Simulation summary

HISS run on monoclinic Sr2Zr3O8 (C2/m), (110) surface plane, 5.6-Å-thick slab finished: calculated Eg (direct) = 5.772 eV
DFT-LDA run on chalcopyrite CdSnAs2, Sn-site In (In_Sn), 1 out of 8 (remark: doubtful) finished: M_tot per cell = 0.179 μ_B, maximum local spin moment = 0.023 μ_B
optB88-vdW run on trigonal In4PAsSb2 (P3m1), (11-20) surface plane, 11.0-Å-thick slab finished: IP = 4.95 eV
MACE-MPA-0 (machine-learned potential) run on tetragonal La8Ge5As (I-4), neutral missing La atom (V_La) (site 1 of 2), relative to the pure elements, supercell of 28 atoms finished: energy of formation = 2.59 eV
DFT (PBEsol) run on tetragonal RhPt4Al5 (P4/m) finished: atomic volume = 14.1 Å³/atom
DFT-LDA run on monoclinic K3BP2 (C2/c), (110) surface plane, 12.3-Å-thick slab finished: E_vac − E_CBM = 1.79 eV
r2SCAN meta-GGA run on hexagonal Zr2V3Pt (P63/mmc), neutral Pt antisite on the Zr site (Pt_Zr), 36-atom supercell finished: mean density of states in a window of roughly ±0.4 eV centred on EF = 0.951 states/eV per atom
HSE06 hybrid DFT run on tetragonal TaWGe2Si2 (P4/mmm), neutral Ge antisite on the W site (Ge_W), 24-atom supercell finished: mean density of states in a window of roughly ±0.4 eV centred on EF = 0.252 states/eV per atom
HISS run on orthorhombic Na3NpO4 (Fmmm) finished: M_tot per cell = 8 μ_B, maximum local spin moment = 1.783 μ_B
HSEsol run on orthorhombic Co2PtNi3 (Amm2), (010) surface plane, 5.1-Å-thick slab finished: calculated Eg = 0.00 eV
HSE06@PBE run on demicheleite-(Cl) (BiSCl) (Pnma), Sb substituting for S, 12.5% Sb finished: calculated largest Eg near the Fermi energy = 1.042 eV, calculated HOMO-LUMO gap = 0.565 eV, M_tot per cell = 0.990 μ_B, maximum local spin moment = 0.168 μ_B [expt.: undoped BiSCl (SbSI type, Pnma): band gap 1.89 eV]
r²SCAN+rVV10 run on tetragonal VNi12Sb3 (P4/mmm) finished: mean density of states in a window of roughly ±0.4 eV centred on EF = 0.811 states/eV per atom